Calculated properties

RbFePBr (Cc), +3% uniaxial strain along [001], other dimensions held
functional: GGA-PBE
remark: doubtful
near-Fermi-level density of states (DOS, window half-width ≈ 0.2 eV): 0.716 states/eV per atom
elastic strain energy: 5.979 meV per atom
uniaxial stress (+ tensile, − compressive): 2.098 GPa

Cu$_{2}$WS$_{2}$Se$_{2}$ (Fmm2), +1.6% uniaxial strain along [010]
functional: PBE+D3(BJ)
V/N: 21.8 Å³/atom

SnSi$_{2}$CGe$_{2}$ (P3m1), -1% uniaxial strain along [0001]
functional: PET-OMat-S (machine-learned potential)
V/N: 19.9 Å³/atom

InBNP (P3m1)
functional: SevenNet-0 (machine-learned potential)
V/N: 14.0 Å³/atom